Simulation summary

Within rev-vdW-DF2, the band of the symmetric Mo-O stretch of O bonded to Mo (one mode per cell) at the reacting site after the step O-H* + MoO2Cl2 → O-MoO2Cl* + HCl on TiN(111), with a full layer of O in the places of the next N, and H on one O in three (0.9 nm² cell) (remark: not checked against measurements; an idealized termination; the product may have lower forms) is found to have an infrared intensity (per cell, field normal to the surface) of 44 km/mol.

Within DFT (PBEsol), antipolar orthorhombic (Pbca) HfO2 with Y on 12.5% of the cation sites and compensating vacancies on 3.12% of the O sites, with the dopants clustered on neighbouring sites (stress-free, Hf28Y4O62 cell) (remark: not checked against measurements) is found to have an energy relative to the polar Pca21 phase of -13.3 meV per formula unit.

Within r2SCAN meta-GGA, the P(Si)–B(Si) pair in alpha-quartz silica (net spin 1 μB at charge +1 and 0 μB at charge 0, in a metastable form at charge 0) is found to have a mass-weighted displacement ΔQ between the charge states (+1/0) of 1.74 amu^½ Å and a largest displacement of an atom between the charge states (+1/0) of 0.18 Å.

A recoiling S atom in WS2 (2H polytype, bonded to 3 W, 150-atom cell at 0 K, at r2SCAN+rVV10's lattice, kicked along [-1 0.24 0.76 0.03], 38° from pointing at a bonded neighbour, on a line that passes 0.9 Å from the S atom 3.0 Å ahead, one trajectory after a recoil of 20.6 eV) was studied in r2SCAN meta-GGA (remark: not checked against measurements), where its energy stored in the relaxed damage equals 7.16 eV.